Computed values

compound; space group; system; theory; result
La4GeS2; Cmcm; (001) slab; r2SCAN; surface energy 0.77 J/m²
Sc2Zr3Pb2B8; P-3m1; -; r2SCAN; "density 7.14 g/cm³; energy above competing phases 68 meV/atom; cohesive energy 6.18 eV/atom; states at Fermi level 0.26 per eV per atom"
Mg2Sc2O5; Pbam; interstitial hydrogen; the study of a defect (r²SCAN, against HSE06's band edges, with one trapped carrier's self-interaction removed); defect's formation energy in mid-gap, under the growth that favours it -0.10 eV
ScInAl2O6; P21/m; -; DD-RSH-CAM with spin-orbit coupling; computed band gap 6.73 eV
anti-CdI2-type Ti2O; P-3m1; -; r2SCAN; bulk modulus 198 GPa
Lu6WO12; R-3; -; r2SCAN; net magnetic moment 0.00 μB per atom
La2FeAlO6; R32; -; r2SCAN; volume 11.5 Å³ per atom
Fe7Au; P4/mmm; -; r2SCAN; computed band gap 0.00 eV